Calculated properties

Calculations on a single Au atom adsorbed on a free-standing 2H-WS2 monolayer at +2% biaxial strain with rev-vdW-DF2 yield a stable charge state at midgap Fermi level of 0.00 e.